V4Zn4Co (space group #139) | GGA-PBEsol | electronic density of states near the Fermi level (within about 0.2 eV): 0.684 states/eV per atom
Cd3SSeTe (space group #44) | Stillinger-Weber (force field) | incompressibility: 50 GPa
fcc titanium | GGA-PBEsol | incompressibility: 114 GPa [observed: Ti (P63/mmc): bulk modulus = 107.7 GPa (293 K)]
Nb2SnSe6 (space group C2/m) | LDA (remark: doubtful: it includes the strain energy of another functional's geometry) | formation energy: -0.64 eV per atom
LuAuO2 (space group #166) | HSE | theoretical direct gap Eg,dir: 3.595 eV
BTl3Al3Sb7 (space group #160) | SevenNet-l3i5 (machine-learned potential) | elastic stiffness c44: 9.05 GPa | VRH Poisson's ratio: 0.394 | polycrystalline longitudinal sound velocity: 3.025 km s⁻¹ | polycrystalline shear wave velocity: 1.267 km s⁻¹ | Debye characteristic temperature from elastic data: 135.2 K
SrAuO2 (space group #12), uniaxially strained by -1.5% along [010] | WC | average electron effective mass: 0.44 m_0
Zr3Au2In (space group #123), +2% uniaxial deformation along [001], cell otherwise fixed | r²SCAN | electronic density of states near the Fermi level (within about 0.2 eV): 0.875 states/eV per atom | uniaxial stress σ (positive in tension): 3.454 GPa